Computed values

r2SCAN with semicore states gives a Zn atom (bonded to 4 O at 1.93 to 2.01 Å) in a-InGaZnO (In:Ga:Zn = 3:1:1) (melt-quench model no. 7, without defects) (remark: such values missed their lab check; a learned potential made the glass) a quadrupole coupling C_Q of ⁶⁷Zn of 14.4 MHz. r²SCAN predicts that the vacancy-In pair (VGa–InGa) in gallium nitride (GaN) (total magnetization (μB): 3 for q = 0, 2 for q = -1) (remark: the spin is unsure; such values missed their lab check) has an emission width at 0 K (electron capture at charge 0) of 0.31 eV and an emission width at 0 K (hole capture at charge -1) of 0.32 eV. r2SCAN+rVV10 gives a single Au adatom at a B step (with a triangular microfacet) of Ir(111) (remark: the program warned about an electronic state) an energy at the step's foot relative to the terrace of -0.671 eV. HSE06 on r2SCAN geometries gives an O atom (neighbours In at 2.10 Å (which has 5 O), In at 2.11 Å (6 O), In at 2.15 Å (6 O); 3.66 Å from the defect) at interstitial H (charge -1; as H on metal; nearest metals Ga at 1.7 Å, In at 1.9 Å, In at 2.9 Å, In at 3.2 Å and Ga at 3.6 Å) in amorphous In-Ga oxide (In:Ga = 2:1) (remark: such values missed their lab check; a learned potential made the glass; usually not the lowest form at this charge) a quadrupole coupling C_Q of ¹⁷O of 4.98 MHz and a field-gradient asymmetry η of 0.26. HSE gives a Ga dangling bond (backed by three N) near the interface of SiO2 on the polar faces of Al0.25Ga0.75N (0.6 Å into the Al0.25Ga0.75N from interface 1, the metal face, (0001), of Al0.25Ga0.75N against SiO2, total charge 0, reaction: among the atoms of Ga-H + H′2, a step that breaks Ga-H and H-H and forms Ga-O and H-H) (remark: one path at one site in one model; the H2 is bound to the site; the products have a lower arrangement; not checked against measurements) a reaction energy (final less initial state) of 0.52 eV. ωB97M-V//ωB97X-D3(BJ) predicts that the gas-phase dissociation Nb(iPr)F4⁻ → NbF4 + iPr⁻ (remark: not checked against measurements) has a dissociation energy at 0 K of 4.02 eV. RPBE predicts that oxygen vacancy near the a-La2O3/a-SiO2 interface (1.2 Å into the amorphous SiO2 from interface 1, total charge 0, reaction: Si-Si + a free H atom → Si• + H-Si, or a bridge of H) (remark: one path at one site in one model; may include a change elsewhere in the stack; the start is hardly a minimum; not checked against measurements) has a forward barrier of 0.11 eV and a reaction energy (final less initial state) of -0.99 eV. r²SCAN predicts that migration of the Pt interstitial in tungsten carbide (WC) (No. 187) has a Bader charge of Pt (at the transition state) of -0.74 e, a magnetic moment of Pt (at the transition state) of 0 μB, a relaxation volume (at the transition state) of 21.9 Å³, a shortest Pt-C distance (at the transition state) of 2.06 Å and a shortest Pt-W distance (at the transition state) of 2.36 Å. r²SCAN gives H interstitial near the interfaces of Hf0.5Zr0.5O2 on SiO2 on Si(001) (2.3 Å into the amorphous Hf0.5Zr0.5O2 from interface 2, the first interface of SiO2 with Hf0.5Zr0.5O2, bonded to 1 O at charge +1, bonded to 2 Hf at charge -1, Fermi level at the VBM of Si, against H2 molecules) (remark: one site in one model; includes a wider rearrangement of the stack; not converged with the cell's size; not checked against measurements) a formation energy (charge +1) of -0.69 eV. ωB97M-V//r2SCAN+rVV10 gives the reaction O-H* + O-V(NMe2)3* → (O)2V(NMe2)2* + HNMe2 (later ligand exchange; following O-H* + V(NMe2)4 → O-V(NMe2)3* + HNMe2; the grafted V is bonded to one O of the surface) on a-SiO2 with 4.1 OH/nm² (A = 1.45 nm² per surface cell) (remark: not checked against measurements; one patch of a glass that a learned potential made) a reaction energy (to the separated products) of 0.65 eV, a reaction energy (to the separated products, at the best site found) of 0.44 eV, a reaction energy (to the adsorbed products, before desorption) of -0.05 eV and a desorption energy of the gaseous product of 0.70 eV. LDA on r2SCAN+rVV10 geometries predicts that a (0001)-cut slab of B4 (wurtzite, P63mc) AlN with 7 cationic layers and vacuum on both sides (2×2 lateral cell, 3 adsorbed OH⁻ on the positive polar face and 3 H⁺ on the negative one, 1 Lu on Al sites per 33 Å² in the first cation layer of the positive face) (remark: the same calculation in r2SCAN+rVV10 missed its lab check; includes a lasting rearrangement of the host) has a segregation energy from the film's middle (negative if favorable) of -2.718 eV per Lu. r2SCAN with a full core hole gives an O atom (neighbours Zn at 1.91 Å (which has 4 O), Ga at 1.94 Å (5 O), Ga at 1.97 Å (5 O), Zn at 2.25 Å (5 O)) in a-InGaZnO (In:Ga:Zn = 2:1:2) (melt-quench model no. 6, without defects, 1 eV smearing, energy calibration from the experimental ZnO peak position) (remark: not checked against measurements; a learned potential made the glass) a peak cross-section of the O K-edge absorption (1st of 2 peaks) of 1.19 Mb and a peak cross-section of the O K-edge absorption (2nd of 2 peaks) of 0.89 Mb. detailed balance with unit sticking on optB88-vdW//rev-vdW-DF2 predicts that cyclic CH(SiI3)CHCHCHCH adsorbed on the Si-terminated HfSi(210) surface (lattice parameters b < c < a) (remark: the same calculation in rev-vdW-DF2 missed its lab check on binding energies) has a log10 of the desorption rate constant in s⁻¹ (200 °C) of -9.2, a log10 of the desorption rate constant in s⁻¹ (300 °C) of -4.3 and a log10 of the desorption rate constant in s⁻¹ (400 °C) of -0.9. r2SCAN-D4/SMD//B3LYP-D4 predicts that the aqueous cleavage of the Sn-O bond of Sn(OH)-OSnOH (a cluster model of SnO) by HCl (3 further explicit waters, etchant at 1 mol/L, its parts already together, a path on which the metal first binds the new group) (remark: this method missed its lab check; no saddle was found, so a constrained structure stands in for it; includes the metal's uptake of water; the metal may hold too few waters; forms with a further bridge, which can be much lower, were left out) has a Gibbs energy of the second transition state relative to the separated reactants (Sn-O breaks, 25 °C) of -105.2 kJ/mol. binary-encounter-Bethe (BEB) theory on G0W0 levels//ωB97X-D3(BJ) gives gaseous Ga(O)H (name: hydridooxogallium) (remark: not checked against measurements) an electron-impact ionization rate coefficient (Maxwellian electrons, kT = 2 eV) of 1.7e-16 m³/s, an electron-impact ionization rate coefficient (Maxwellian electrons, kT = 3 eV) of 1.3e-15 m³/s, an electron-impact ionization rate coefficient (Maxwellian electrons, kT = 5 eV) of 8.1e-15 m³/s and an electron-impact ionization rate coefficient (Maxwellian electrons, kT = 10 eV) of 3.9e-14 m³/s. r2SCAN+rVV10 on rev-vdW-DF2 geometries gives an ordered monolayer of the carboxylic acid C19H38O2 (R-COOH → RCOO* + H*, R = octadecyl, H* on a surface anion) on clean (110) facet of RuO2 (coverage 3.4 molecules nm⁻², 2 per surface cell) (remark: this kind of calculation missed its lab check; r2SCAN+rVV10's magnetism here may be an artefact; such changes were mostly too negative; without spin, though the layer may be magnetic) a change in work function on coating of -0.77 eV. PBEsol on r2SCAN geometries gives one impact of a neutral 15 eV He atom on adsorbate-free W(100) (normal incidence, impact parameter 1.18 Å to a topmost W and 1.37 Å to a second W 1.5 Å below the top, T = 0 K) (remark: not checked against measurements; a longer run might end differently; one trajectory, not a mean; too near zero to tell its sign) a lasting energy change (of the relaxed slab holding the He and whatever left it, at rest, over the untouched slab and the free projectile) of 0.26 eV. r²SCAN gives Ge migration by the vacancy mechanism in NbSi2 (P6222) (on Si's site, paired with a vacancy of Si) (remark: this method missed its lab check) an activation energy of diffusion at a fixed vacancy concentration of 0.65 eV. HSE06 on r2SCAN geometries gives a Zn atom (bonded to 4 O; to 5 O without the defect; 2.45 Å from the defect) at an O vacancy holding one H (charge +1; as H on metal; the missing O was bonded to 1 Ga and 3 Zn; nearest metals Ga at 1.8 Å, Zn at 2.1 Å, Zn at 2.4 Å, Zn at 2.5 Å and In at 3.2 Å) in a-InGaZnO (In:Ga:Zn = 3:2:1) (remark: such values missed their lab check; a learned potential made the glass) a quadrupole coupling C_Q of ⁶⁷Zn of 26.9 MHz. r2SCAN with half a core hole gives an O atom (neighbours Ga at 1.80 Å (which has 4 O), Ga at 1.82 Å (3 O); 2.64 Å from the defect) at an O vacancy (charge 0; the missing O was bonded to 1 In and 2 Ga; nearest metals Ga at 1.3 Å, Ga at 1.8 Å, In at 2.4 Å, Ga at 3.3 Å and Ga at 3.6 Å) in amorphous indium gallium oxide with an atomic In:Ga ratio of 1:5 (spectral broadening 1 eV, measured ZnO peak used as the energy calibration standard) (remark: not checked against measurements; a learned potential made the glass) a peak cross-section of the O K-edge absorption (1st of 5 peaks) of 0.77 Mb, a peak cross-section of the O K-edge absorption (2nd of 5 peaks) of 0.81 Mb, a peak cross-section of the O K-edge absorption (3rd of 5 peaks) of 0.90 Mb, a peak cross-section of the O K-edge absorption (4th of 5 peaks) of 0.79 Mb and a peak cross-section of the O K-edge absorption (5th of 5 peaks) of 0.61 Mb. r2SCAN+rVV10 predicts that a single rhodium adatom at the B-type step edge, with its triangular microfacet, on silver (111) (remark: this method missed its lab check on barriers; the adatom is metastable, as it's lower once it enters or rearranges the surface) has a hopping barrier on the upper terrace of 0.032 eV, a hopping barrier along the step's foot of 0.437 eV, a barrier for descending the step by a hop, from its upper edge of 0.649 eV, a Ehrlich-Schwoebel barrier by a hop (descent saddle less terrace saddle) of 0.580 eV, a barrier for descending the step by exchange, from its upper edge of 0.005 eV and a Ehrlich-Schwoebel barrier by exchange (descent saddle less terrace saddle) of -0.063 eV. HSE gives As on the Al site (AsAl) in aluminum nitride (AlN) (total magnetization (μB): 0 for q = 0, 1 for q = -1) (remark: one charge is never the lowest (negative U); the carrier changes its orbital on the way; from an extrapolated curve; such barriers missed their lab check, and real ones can be far lower) a classical capture barrier from the configuration-coordinate curves (electron capture at charge 0) of 0.07 eV. r2SCAN+rVV10//rev-vdW-DF2 gives the reaction AlH(CH3)2* → AlH(CH3)* + CH3* on Al-terminated γ-TiAl(110) precovered with 3.7 CH3CH(CH3)O per nm² (in-plane cell area 1.37 nm²) (remark: the same calculation in rev-vdW-DF2 missed its lab check on clean surfaces' barriers; the layer rearranges into a higher form than its reference, and a lower one may exist; the search may have missed a lower arrangement of the layer; the barrier may be far too high, as the top wasn't joined to the reactant; no saddle, as the path falls straight to the products; the slab's lower magnetic state isn't used; further bonds break past the saddle) an energy of the proposed path's top above the separately adsorbed products of 1.50 eV. HSE predicts that Be on Mg's site next to a vacancy of Mg in MgO (Fm-3m) (in the lowest form on its migration path) (remark: a rival form or path lies close; not checked against measurements) has a relaxation volume (charge -2, Fermi level at the valence band top) of 2.2 Å³ and a relaxation volume (charge -2, Fermi level at the conduction band bottom) of -18.4 Å³.